Calculated properties

Within r²SCAN, Ti4AgAl3 (space group No. 47) is found to have a V/N of 16 A^3/atom.
Within BEEF-vdW, Ti4AuGaC2 (space group No. 187) is found to have a V/N of 14 A^3/atom.
Ba3Au2Cd2As4 (space group No. 164) (on the lattice of Ba3Au2Zn2As4) was studied in r²SCAN, where its lowest zone-center optical phonon frequency (negative if imaginary) equals 34.54 cm⁻¹.
Within PBEsol, MoCuAl (space group P4/nmm) is found to have a lowest zone-center optical phonon frequency (negative if imaginary) of 119.7 cm⁻¹, a basal-plane resistivity due to electron-phonon scattering at 300 K of 18.39 μΩ-cm, a c-axis electron-phonon resistivity at 300 K of 67.03 μΩ-cm, an electron-phonon coupling strength λ of 0.318 and a mean free path le of conduction electrons at 300 K of 8.380 nm.
CrGe (space group No. 198) (+1.5% biaxial strain in the (001) plane, other dimensions held) was studied in MACE-MPA-0 (machine-learned potential), where its lowest zone-center optical phonon frequency (negative if imaginary) equals 103.4 cm⁻¹.
Within PET-OMAD-S (machine-learned potential), YIn3Cu4O8 (space group No. 166) is found to have an elastic Debye temperature θD of 327.2 K.
Within r²SCAN, Hf2ZrCN2 (space group No. 107) is found to have a density of states within about 0.2 eV of the Fermi energy of 0.234 states/eV per atom, an unscreened plasma energy averaged over polarisation directions of 6.650 eV, an in-plane Drude plasma frequency of 7.360 eV, a c-axis unscreened plasma energy of 4.933 eV, a (ρλ)_avg over directions of 10.53 10⁻¹⁶ Ω m² and a (ρλ)_ab of 8.748 10⁻¹⁶ Ω m².
Within HISS, Ag3SeO4F (space group No. 215) is found to have a calculated electronic band gap of 3.1 eV.
CuBS2 (space group I-42d) (+2.25% biaxial strain in the (100) plane) was studied in r2SCAN-L, where its V/N equals 14 A^3/atom.
Li2Bi2O2SSe (space group No. 99) was studied in rVV10 (remark: without LO-TO splitting), where its highest Γ-point phonon frequency equals 459 cm⁻¹.
Within HSE06, SnTaS3Se (space group No. 156) is found to have a calculated electronic band gap of 0.0 eV.
Within LDA, CdGa3 (space group No. 123) is found to have a density of states within about 0.2 eV of the Fermi energy of 0.349 states/eV per atom and a mean carrier speed at the Fermi energy of 13.84 10⁵ m/s.
SrVNiAs2 (space group No. 119) was studied in r²SCAN, where its net spin moment equals 0.2 μB per atom.
Ba2Ir2AgRhB4 (space group C222) was studied in r2SCAN+rVV10, where its V/N equals 18 A^3/atom.
AlYO3 (space group No. 11) was studied in B3LYP, where its calculated electronic band gap equals 4.6 eV.
Within WC, GeTe2 (space group No. 122) is found to have a calculated electronic band gap of 0.0 eV. Experiment gives GeTe2 (amorphous) an optical gap of 0.85 eV (film, as-deposited, 100 nm thick, Tauc plot).
CaMgSe2 (space group No. 123) was studied in r²SCAN, where its theoretical density equals 3.917 g/cm^3, its nearest-neighbor distance averaged over all atoms equals 2.866 Å, its mean Mg–neighbor distance (6 nearest neighbors) equals 2.867 Å and its mean Ca–neighbor distance (6 nearest neighbors) equals 2.867 Å.
Within rSCAN, Pb3S2BrCl (space group Cm) is found to have a hole effective mass (harmonic mean over directions) of 0.387 m_e.
Within r²SCAN, Fe2CoPtNi2 (space group No. 99) is found to have a net spin moment of 1.6 μB per atom.
Zr2RuSi2 (space group No. 71) (+1% uniaxial strain along [001], other dimensions held) was studied in HSE06, where its density of states within about 0.2 eV of the Fermi energy equals 0.428 states/eV per atom, its strain energy equals 1.680 meV per atom and its uniaxial stress σ (positive in tension) equals 3.270 GPa.
La5Lu3O12 (space group No. 6) was studied in r²SCAN, where its theoretical density equals 8.087 g/cm^3, its nearest-neighbor distance averaged over all atoms equals 2.321 Å, its a-axis lattice constant equals 6.150 Å, its b equals 3.459 Å, its c equals 13.63 Å and its conventional unit-cell parameter β equals 91.48 °.
RuZnGaAl (space group No. 216) was studied in optB88-vdW, where its V/N equals 14 A^3/atom.
Within MACE-MPA-0 (machine-learned potential), Sc3InN4 (space group No. 123) (+0.5% uniaxial strain along [001]) is found to have a V/N of 12 A^3/atom.
ZrTe2 (space group No. 166) was studied in HSE06+D3(BJ), where its V/N equals 29 A^3/atom.
Within r²SCAN, SrGa2Se2Te2 (space group No. 66) (remark: doubtful: two programs disagree under PBEsol) is found to have a hole effective mass (harmonic mean over directions) of 0.615 m_e.
LiAl2TaO6 (space group No. 58) was studied in HSE06, where its calculated Eg^dir equals 5.508 eV.
Cu4SnSiS6 (space group Cm) was studied in MS0, where its formation energy per atom equals -0.4 eV per atom.
MgLaSn (space group I4/mmm) was studied in SCAN (remark: doubtful: the average over energy may be far from the value at the Fermi level itself, and can even change the other way), where its density of states within about 0.2 eV of the Fermi energy equals 0.481 states/eV per atom.
MgNbCu4 (space group No. 216) was studied in SevenNet-l3i5 (machine-learned potential), where its polycrystalline longitudinal sound velocity equals 5.119 km/s, its polycrystalline transverse sound velocity equals 2.588 km/s and its elastic Debye temperature θD equals 358.8 K.
Within LDA, Cd3ZnS3Te (space group No. 6) is found to have a hole effective mass (harmonic mean over directions) of 0.232 m_e, a GH of 19.67 GPa, a Young's modulus (Voigt–Reuss–Hill average) of 53.38 GPa, a Hill-averaged Poisson ratio of 0.357 and a polycrystalline longitudinal sound velocity of 4.121 km/s.
NS (space group No. 14) was studied in r2SCAN+D3(BJ), where its V/N equals 17 A^3/atom.
Sc3InY2N6 (space group No. 156) was studied in GW (G0W0 from HSE06), where its calculated Eg^dir equals 2.153 eV.